{"formula": "otherwise hydrogen-terminated Si(110) surface", "case": "band of the Si-H stretch of SiH bonded to Ge and two Si (one mode per cell) at the reacting site after the step B2H6(g) → BH3* + BH3(g) (at two bonded surface atoms (bare Ge and bare Ge)), 1.3 nm² cell", "xc": "rev-vdW-DF2", "remark": "the product may have lower forms", "harmonic wavenumber [1/cm]": 2069}
{"formula": "amorphous SiO2 surface with 4.1 OH groups per nm²", "case": "band of the Si-O stretch of OH bonded to Si (mixed with the motion of the slab's own bonds; one mode per cell) at the reacting site after the step O-H* + O-SiCl3* → (O)2SiCl2* + HCl (earlier: SiCl4 binds at O-H and loses Cl as HCl), 1.5 nm² cell", "xc": "PBEsol", "remark": "such values missed their lab check in r2SCAN+rVV10; one small patch, and a learned potential made the glass; the product may have lower forms", "harmonic wavenumber [1/cm]": 1014}
{"formula": "Ru(0001) with a (2×2) O adlayer at quarter-monolayer coverage in hcp hollows", "case": "band of the rock of CH3 bonded to N (mixed with the antisymmetric N-C stretch of CH3 bonded to N; the lower in wavenumber of 2 such; 12 modes per cell) at the reacting site after the step Ti(NMe2)4 → Ti(NMe2)3* + NMe2*, 1.0 nm² cell", "xc": "rev-vdW-DF2", "remark": "such values missed their lab check in r2SCAN+rVV10; the product may have lower forms", "intensity-weighted band center in the harmonic approximation [1/cm]": 1062}
{"formula": "hydroxylated m-HfO2(-111) (2.3 terminal OH and 2.3 μ-OH per nm²)", "case": "band of the O-H stretch of hydrogen-bonded OH bonded to two Hf (one mode per cell) at the reacting site before the step O-H* + Ru(EtCp)(dmpd) → O-Ru(EtCp)* + Hdmpd (dmpd = 2,4-dimethylpentadienyl), 1.3 nm² cell", "xc": "r2SCAN+rVV10", "remark": "such values missed their lab check in r2SCAN+rVV10", "harmonic wavenumber [1/cm]": 3112, "harmonic wavenumber after deuteration (H → D) [1/cm]": 2271}
{"formula": "surface-hydroxylated α-Al2O3(0001) with bridge-bonded OH at an areal density of 15.3 nm⁻²", "case": "band of the bend of OH bonded to two Al (the 2nd highest in wavenumber of 4 such; one mode per cell) at the reacting site after the step O-SiMe3* + ZnEt2 → O-ZnEt* + SiMe3Et (earlier: SiMe3(NMe2) binds at O-H and loses NMe2 as HNMe2), 1.4 nm² cell", "xc": "rev-vdW-DF2", "remark": "such values missed their lab check in r2SCAN+rVV10; the product may have lower forms", "harmonic wavenumber [1/cm]": 930}
{"formula": "wurtzite gallium(III) nitride", "sg": "P6_3mc", "case": "S_N–v_Ga complex, charge -2, Cs symmetry, local vibrational mode: the 2nd highest of 4, in a phonon gap", "xc": "PBEsol at r2SCAN's lattice", "remark": "its lab check passed, but had no case like this", "harmonic wavenumber [1/cm]": 383}
{"formula": "β-Si3N4(0001) covered with NH2 (6.0 nm⁻²) and NH (6.0 nm⁻²)", "case": "band of the antisymmetric deformation of CH3 bonded to N (mixed with the antisymmetric deformation of CH3 bonded to C; scissor of CH2 bonded to C and N; 5 modes per cell) at the reacting site before the step N-Hf(NH2)(NEtMe)2* + NH3 → N-Hf(NH2)2(NEtMe)* + HNEtMe (earlier: Hf(NEtMe)4 binds at N-H and loses NEtMe as HNEtMe, then NH3 replaces the grafted group's NEtMe with NH2, releasing HNEtMe), 1.5 nm² cell", "xc": "rev-vdW-DF2", "remark": "such values missed their lab check in r2SCAN+rVV10", "intensity-weighted band center in the harmonic approximation [1/cm]": 1439}
{"formula": "amorphous InGaZnO4 surface with 6.9 OH groups per nm²", "case": "band of the antisymmetric Ga-O stretch of O bonded to three Ga and Zn (mixed with the Zn-O stretch of O bonded to three Ga and Zn; one mode per cell) at the reacting site before the step O-GaMe2* + H2O → O-GaMe(OH)* + CH4 (earlier: GaMe3 binds at O-H and loses Me as CH4), 1.2 nm² cell", "xc": "r2SCAN+rVV10", "remark": "such values missed their lab check in r2SCAN+rVV10; one small patch, and a learned potential made the glass; less sure, as it couples to atoms that were held", "harmonic wavenumber [1/cm]": 577, "harmonic wavenumber after deuteration (H → D) [1/cm]": 553}